Calculated properties

[DFT-LDA] ZrTi2TaSi8 (space group Pmm2): density of states within about 0.4 eV of the Fermi level = 0.370 states/eV per atom
[WC] Ni2ZnGe (space group Fm-3m, No. 225), neutral missing Ni atom (v_{Ni}), 32 atoms/cell: density of states within about 0.4 eV of the Fermi level = 0.523 states/eV per atom
[r²SCAN+rVV10] Nb6GaGe (space group Pm-3, No. 200): density of states within about 0.4 eV of the Fermi level = 1.101 states/eV per atom
[DFT (PBE)] CaIn2Si2 (space group P2, No. 3), Sb replacing Si (Sb_{Si}) (5-fold site), 1 of 12 replaced: density of states within about 0.4 eV of the Fermi level = 0.199 states/eV per atom
[DFT (PBEsol)] beta-manganese(IV) oxide, neutral missing O atom (v_{O}), 24 atoms/cell: density of states within about 0.4 eV of the Fermi level = 0.319 states/eV per atom, spin polarisation near the Fermi level = -5.11 %, net spin moment of the cell = 0.149 μB, largest spin moment on one atom = 2.640 μB
[DFT (PBEsol)] Ba2TaSnO6 (space group P4/mmm, No. 123), neutral Ta on the Sn site (Ta_{Sn}), 40 atoms/cell: density of states within about 0.4 eV of the Fermi level = 0.172 states/eV per atom
[DFT (PBEsol)] O3-NaTiO2: density of states within about 0.4 eV of the Fermi level = 0.488 states/eV per atom
[r2SCAN meta-GGA] Th3Au4 (space group R-3), neutral Au vacancy (site 3 of 3), 28-atom cell: density of states within about 0.4 eV of the Fermi level = 0.923 states/eV per atom
[DFT (PBEsol)] SrMgCuSb2 (space group P3m1, No. 156), Ge replacing Sb (Ge_{Sb}) (next to 1 Cu and 3 Mg), 1 of 12 replaced: density of states within about 0.4 eV of the Fermi level = 0.478 states/eV per atom
[rev-vdW-DF2] ThGe2 (space group Cmmm, no. 65), barium incorporated on the thorium sublattice, dopant: Ba, 25%: density of states within about 0.4 eV of the Fermi level = 0.487 states/eV per atom
[PBE+D3(BJ)] TiPt2Se6 (space group P-3m1, No. 164), As replacing Se (As_{Se}) (site 1 of 3), 1 of 24 replaced: density of states within about 0.4 eV of the Fermi level = 0.321 states/eV per atom
[DFT (PBEsol)] CuAl7 (space group C2/m, No. 12), Si replacing Al (Si_{Al}) (site 1 of 4), 1 of 21 replaced: density of states within about 0.4 eV of the Fermi level = 0.366 states/eV per atom
[r²SCAN+rVV10] Sn3Ge5 (space group Amm2, No. 38): density of states within about 0.4 eV of the Fermi level = 0.094 states/eV per atom
[PBE+D3(BJ)] CuPt-ordered Ga2AsSb (space group R3m, No. 160), Ge replacing As (Ge_{As}), 1 of 7 replaced (remark: doubtful): density of states within about 0.4 eV of the Fermi level = 0.137 states/eV per atom
[DFT (PBE)] spinel CuRh2Se4, As replacing Se (As_{Se}), doped with 12.5% arsenic: density of states within about 0.4 eV of the Fermi level = 0.438 states/eV per atom
[SCAN] MoAl5 (space group P6_322, No. 182), neutral Al on the Mo site (Al_{Mo}), 48 atoms/cell: density of states within about 0.4 eV of the Fermi level = 0.272 states/eV per atom